## reaction Ru(dmbd)(CO)3* → Ru(dmbd)(CO)2* + CO* on Ru(0001) precovered with 1.3 dmbd per nm², 1.59 nm² cell, dmbd: 2,3-dimethylbutadiene
harmonic transition-state theory on rev-vdW-DF2 results
remark: this method missed its lab check on clean surfaces' barriers; may be too fast, as any rise to the separated fragments isn't counted
decadic logarithm of the reactive sticking coefficient at 300 °C in the absence of blocking by the layer: 0.0

## bond-breaking step MoCl5* → MoCl4* + Cl* on silicon-precovered molybdenum (110), 10.7 Si nm⁻², in-plane cell area 1.12 nm²
harmonic transition-state theory on r2SCAN+rVV10//rev-vdW-DF2 results
remark: the same calculation in rev-vdW-DF2 missed its lab check on clean surfaces' barriers; no saddle, as the path falls straight to the products; may be too fast, as any rise to the separated fragments isn't counted
log₁₀ of the surface reaction probability per collision from the gas phase at 300 °C: 0.0